Q: What does MACE-MPA-0 (machine-learned potential) give for PdNiGe₂ (space group Pmn2₁)?
A: The volume is 15.2 Å³/atom.

Task: estimate the PET-OMAD-S (machine-learned potential) result for cadmium on the gallium site (Cd_Ga) (site 2 of 2) in BaGa₂ (space group P4/nmm) (1 out of 16).
Answer: substitution energy 0.40 eV

Q: What does r2SCAN+rVV10 give for arsenic on the selenium site (As_Se) in MoTaS₃Se (space group P3m1) (1 out of 4) (remark: doubtful: it includes the strain energy of another functional's geometry)?
A: The substitution energy is 1.66 eV.

Task: estimate the MACE-MPA-0 (machine-learned potential) result for the (100) surface of rutile VO₂ (4.6 Å thick).
Answer: surface energy 0.83 J/m2

Q: What does optB88-vdW give for a sheet of TaS2?
A: The density of states within about 0.4 eV of the Fermi level is 0.472 states/eV per atom.

Task: estimate the PBEsol result for zinc on the aluminum site (Zn_Al) (next to 4 Ag, 1 Cu and 1 Ni) in NiAg₂Cu₂Al₅ (space group Cm) (1 out of 15).
Answer: density of states within about 0.4 eV of the Fermi level 0.259 states/eV per atom

Task: estimate the PBEsol result for In4AlAs2Sb3 (space group Cm) (remark: doubtful).
Answer: elastic Debye temperature 223.1 K

Task: estimate the LDA (VWN) result for the (11-20) surface of LiPd (space group P-6m2) (8.2 Å film) (remark: doubtful).
Answer: density of states within about 0.2 eV of the Fermi level 0.448 states/eV per atom

Task: estimate the PBE result for Se substituting for P in zinc-blende GaP (space group F-43m) (12.5% Se).
Answer: lattice constant a 5.560 Å, mean distance from the doped site to its 4 nearest neighbours 2.561 Å and change in volume per atom 3.106 %

Task: estimate the WC result for the (001) surface of α-MoSi₂ (space group I4/mmm) (7.9 Å thick).
Answer: density of states within about 0.2 eV of the Fermi level 0.530 states/eV per atom

Task: estimate the LDA (VWN) result for a sheet of WS2 (space group P63/mmc) (1 layer).
Answer: hole mass (harmonic mean over directions) 0.418 m_e

Task: estimate the PBE+D3(BJ) result for spinel Ge₃N₄.
Answer: computed widest gap near the Fermi level 2.225 eV and computed gap between filled and empty levels 2.225 eV

Q: What does PBE give for Ga₁₀P₈SbAs (space group Pm)?
A: The formation energy is -0.36 eV/atom.

Q: What does PET-OMat-S (machine-learned potential) give for YRh2Si2 (space group I4/mmm)?
A: The volume is 16.5 Å³/atom.

Task: estimate the mBJ result for cadmium on the lithium site (Cd_Li) in LiSiNO (space group Pca2₁) (1 out of 8).
Answer: largest spin moment on one atom 0.296 μB

Q: What does rev-vdW-DF2 give for an atomically thin sheet of Pt₂SSe₃ (space group P2/m) (1-layer)?
A: The cleavage energy is 0.41 J/m2.

Task: estimate the PBEsol result for the (110) surface of Na₃Cl₂Br (space group I4/mmm) (8.6 Å thick).
Answer: computed band gap 4.67 eV

Task: estimate the HSE06@PBE result for HfSiO₄ (space group I4̄m2).
Answer: computed band gap 5.85 eV
When HfSiO4 (amorphous) is measured, the band gap is 6.0 eV.

Task: estimate the PBEsol result for the (010) surface of In4GaP4As (space group Cm) (8.2 Å film).
Answer: ionization potential 5.19 eV

Task: estimate the PBE result for the (001) surface of HfTiO₄ (space group P2₁) (10.1 Å thick).
Answer: computed smallest direct gap 2.649 eV

Task: estimate the LAK result for the (112̄0) surface of InAl₄P₃As₂ (space group R3m) (8.0 Å thick) (remark: doubtful: it includes the strain energy of another functional's geometry).
Answer: surface energy 0.87 J/m2

Task: estimate the r2SCAN result for a neutral sulfur-site vacancy (V_S) in AlPS₄ (space group I4̄) (pure-element reservoirs, 30-atom supercell).
Answer: formation energy 1.93 eV

Q: What does PET-OMat-S (machine-learned potential) give for Al₃P₂As (space group Imm2) (remark: without LO-TO splitting)?
A: The highest zone-center phonon is 424 cm-1.

Q: What does LDA (VWN) give for the (001) surface of FeB-type TiSi (space group Pnma) (19.9 Å film)?
A: The computed band gap is 0.00 eV.
In experiments on bulk TiSi (Pnma), the band gap is 0 eV (metallic, no gap).

Q: What does PBE give for TiMoN₂ (space group P3m1)?
A: The spin polarisation near the Fermi level is -3.72 %.

Q: What does PBE give for WMnAs (space group P4/nmm)?
A: The bulk modulus is 207 GPa.

Q: What does PBEsol give for the (110) surface of MnAl (space group P4/mmm) (3.9 Å thick) (remark: doubtful)?
A: The density of states within about 0.2 eV of the Fermi level is 0.842 states/eV per atom and the spin polarisation near the Fermi level is 0.65 %.

Task: estimate the LDA result for FeCoPtNi (space group P4mm).
Answer: lattice constant a 2.582 Å, lattice constant c 6.983 Å, density 13.15 g/cm³, mean distance to the nearest neighbour 2.472 Å and shortest distance between two atoms 2.427 Å

Task: estimate the r2SCAN result for the (010) surface of InAl₂AsBi₂ (space group Cm) (8.9 Å thick).
Answer: electron affinity 3.71 eV

Task: estimate the PBEsol result for KIn₂Ga₂ (space group I4/mmm).
Answer: density of states within about 0.2 eV of the Fermi level 0.268 states/eV per atom

Task: estimate the PBEsol+SOC result for fcc La.
Answer: density of states within about 0.4 eV of the Fermi level 1.748 states/eV per atom

Q: What does PBE+D3(BJ) give for an atomically thin sheet of TaWSe₄ (space group C2/m) (layer count 2)?
A: The density of states within about 0.2 eV of the Fermi level is 0.540 states/eV per atom.